Simulation summary

Within DFT (r2SCAN), PdPtNi3 (Pm, #6) is found to have a calculated band gap of 0.00 eV.
La4Pd4ZnSn3 (Pm, #6) was studied in DFT (PBEsol), where its calculated band gap equals 0.00 eV.
The (10-10) surface of Pd6Sn2Si (P-62m) (6.0 Å film) was studied in DFT (PBEsol), where its calculated band gap equals 0.00 eV.
Within DFT (r2SCAN), the HfFePtAl(110) surface (F-43m, #216) (slab thickness = 4.4 Å) is found to have a calculated band gap of 0.00 eV.
NiV2F12 (P-1, #2) was studied in hybrid DFT (HSE06), where its calculated band gap equals 3.28 eV.
TiRu4Si3 (Pmmm, #47) was studied in hybrid DFT (HSE06), where its calculated band gap equals 0.00 eV.
the TiV2C2(010) surface (Immm, #71) (slab thickness = 8.0 Å) was studied in HISS, where its calculated band gap equals 0.00 eV.
HgZn2S3 (P3m1, #156) was studied in HISS, where its calculated band gap equals 2.16 eV.